First-principles data

formula, case, functional, net Bader charge on Hf in the ground state [e], Bader charge difference Δq of Hf (defective minus pristine crystal) [e]
monoclinic HfO2, "tin-for-hafnium substitution complexed with a vacancy on the oxygen sublattice (SnHf–VO), charge 0, on the O site with 3 Hf at 2.04 to 2.14 Å, atom: Hf with 6 O at 2.02 to 2.16 Å, 2.2 Å from the defect", r2SCAN, 2.58, -0.07